DFT-HSE06 run on Na2MoSiF6 (Fm-3m, no. 225) finished: density = 2.68 g/cm³
DFT-r2SCAN run on aluminum orthoborate (C2/c, no. 15) finished: shear modulus = 152 GPa, Young's modulus = 375 GPa
DFT-r2SCAN run on TiNiH (P4/mmm, no. 123) finished: largest atomic moment = 0.55 μB, magnetisation = 0.52 T, size of the spin polarisation at Fermi level = 8 %, lead of parallel spins over the best other order = 16 meV per magnetic atom
DFT-r2SCAN run on CoV2O4(OH) (Cc) finished: largest atomic moment = 2.53 μB, magnetisation = 0.00 T, lead of parallel spins over the best other order = -112 meV per magnetic atom
r2SCAN+rVV10 run on TlHg2GaTe4 (I-42m, no. 121) finished: formation energy = -0.21 eV per atom
r2SCAN+rVV10 run on Cs2AgCoBr6 (I4/mmm) finished: formation energy = -1.15 eV per atom
DFT-r2SCAN run on MnNbO4 (C2/m, no. 12) finished: calculated band gap = 0.50 eV
DFT-r2SCAN run on Pt3Si (C2/m) finished: formation energy = -0.53 eV per atom; vs measured: Pt3Si (phase not stated): formation enthalpy = -211 kJ/mol (298 K)
r2SCAN+rVV10 run on RbAg2As (P4/nmm) finished: magnetic moment = 0.00 μB per atom
r2SCANh run on Na3O(N3) (R-3m) finished: calculated least direct gap = 3.73 eV, density = 2.16 g/cm³, energy above competing phases = 53 meV/atom
DFT-r2SCAN run on CaBe2TeO6 (R-3) finished: volume = 11.0 Å³ per atom
DFT-r2SCAN run on KTcAuH9 (Imm2, no. 44) finished: magnetic moment = 0.00 μB per atom
DFT-PBE run on potassium hexaiodorhenate(IV) (Fm-3m, no. 225) finished: density = 4.50 g/cm³, energy above competing phases = 69 meV/atom, cohesive energy = 2.57 eV/atom
RPBE against the same structure run on zinc titanium nitride (P3m1, no. 156), compare: structure finished: energy in RPBE above the lower structure in its try's report = 84 meV per atom
DFT-r2SCAN run on Na2Bi2MnTe5 (P2/m, no. 10) finished: density = 5.88 g/cm³, energy above competing phases = 94 meV/atom, cohesive energy = 2.67 eV/atom
DFT-r2SCAN run on Cs3NbTe4 (P-421c, no. 114) finished: magnetic moment = 0.00 μB per atom
DFT-r2SCAN run on K2Cu3O4 (C2/m, no. 12) (remark: the magnetic order is undecided) finished: magnetic moment = 0.08 μB per atom
r2SCAN+U run on Li2Fe4O7 (P1, no. 1) finished: volume = 9.7 Å³ per atom
DFT-r2SCAN run on KLaTcO4 (C2/m) finished: magnetic moment = 0.00 μB per atom
PBEsol+DMFT at 600 K run on CaRhO3 (Cmcm, no. 63), double counting: following, kelvin: 600 finished: magnetic ions' share of the states at the poorer edge of the gap by DMFT, taken as 0 if there is no gap or a wide band sets it = 0.0 %
DFT-r2SCAN run on ZnHfF6 (R-3, no. 148) finished: density = 5.12 g/cm³, energy above competing phases = 10 meV/atom, cohesive energy = 5.15 eV/atom
r2SCAN+U run on orthorhombic bismuth chromite finished: density = 8.80 g/cm³; vs measured: BiCrO3 (perovskite, C2/c): density = 8.715 g/cm³ (from unit-cell volume)
DFT-PBE run on In4Hf3O12 (R3, no. 146) finished: formation energy = -2.41 eV per atom
DFT-r2SCAN run on Sr3Au (R-3) finished: magnetic moment = 0.09 μB per atom
DFT-HSE06 run on In6TeO12 (R-3, no. 148) finished: calculated least direct gap = 2.98 eV, calculated band gap with spin-orbit coupling = 2.98 eV, density = 7.19 g/cm³, energy above competing phases = 13 meV/atom
DFT-HSE06 run on Na2PdS2 (Cmc21, no. 36) finished: calculated band gap = 2.04 eV
DFT-r2SCAN run on Gd2GaGe2 (P4/mbm) finished: bulk modulus = 72 GPa
DFT-r2SCAN run on Ti2NbMo2Sb4 (Cm, no. 8), nonmagnetic calculation finished: volume = 20.6 Å³ per atom
r2SCAN+D4 run on SbSI3Cl6 (R-3m) finished: magnetic moment = 0.00 μB per atom
DFT-HSE06 run on PdSiS3 (C2/m, no. 12) finished: calculated band gap = 2.31 eV
DFT-r2SCAN run on Heusler ScPt2Al finished: density = 11.98 g/cm³, energy above competing phases = 80 meV/atom, cohesive energy = 5.93 eV/atom, states at Fermi level = 0.42 per eV per atom
r2SCAN+D3 run on selenium (P-3m1, no. 164) finished: density = 5.50 g/cm³, energy above competing phases = 202 meV/atom; vs measured: Se (phase not stated): density = 4.79 g/cm³ (one of several solid forms)